First-principles data

1. double perovskite Ba2ScSbO6, Ge_Sb, sublattice concentration 1/4: r2SCAN (remark: doubtful) net spin magnetization integrated over the cell 0.328 μ_B, largest on-site spin moment 0.027 μ_B
2. Mn4ZnN3 [P63/mmc, No. 194], O_N (site 1 of 2), 16.7% O substitution: HSE06 net spin magnetization integrated over the cell 32.64 μ_B, largest on-site spin moment 4.076 μ_B
3. TiMnTe4 [P-3m1, No. 164], Nb_Ti, sublattice concentration 1/4: rVV10 (remark: doubtful) net spin magnetization integrated over the cell 10.9 μ_B
4. Ca4OCl6 [P63mc, No. 186], N_O, sublattice concentration 1/4: LDA net spin magnetization integrated over the cell 1 μ_B, largest on-site spin moment 0.722 μ_B
5. W2Mo3S2Se8, Bi substituting for Mo (site 3 of 3) in a sheet, 1 in 6: LDA (remark: doubtful) net spin magnetization integrated over the cell 0.922 μ_B, largest on-site spin moment 0.396 μ_B
6. Sr2RuAlO6 [Fm-3m], neutral Al vacancy, 40-atom cell: PBEsol (remark: not the ground state; doubtful) net spin magnetization integrated over the cell 5.099 μ_B, largest on-site spin moment 0.911 μ_B
7. CsNa2H3 [Immm, No. 71], v_H^{0} (4-fold site), supercell of 30 atoms: EV93 net spin magnetization integrated over the cell 1.001 μ_B, largest on-site spin moment 0.019 μ_B
8. chalcopyrite CuInS2 [I-42d], Te substituting for In, 1 in 8: r2SCAN+rVV10 (remark: doubtful) net spin magnetization integrated over the cell 0.333 μ_B, largest on-site spin moment 0.073 μ_B
9. TaRhCo4 [F-43m], Ni substituting for Co, 1 in 16: r2SCAN (remark: doubtful) net spin magnetization integrated over the cell 26.78 μ_B
10. ordered Sc0.375In0.25Al0.375N [R3m, No. 160], Zr_Sc (site 3 of 3), 16.7% Zr substitution: r2SCAN (remark: doubtful) net spin magnetization integrated over the cell 0.242 μ_B, largest on-site spin moment 0.078 μ_B
11. Cs3RbCu2P2 [Pm], neutral Rb vacancy, 32-atom cell: PBEsol (remark: doubtful: the moment doesn't fit the electron count, so bands are partly filled on this k-mesh) net spin magnetization integrated over the cell 0.749 μ_B, largest on-site spin moment 0.042 μ_B
12. rhombohedral BaTiO3, Mg_Ti, sublattice concentration 1/7: LAK net spin magnetization integrated over the cell 2 μ_B, largest on-site spin moment 0.113 μ_B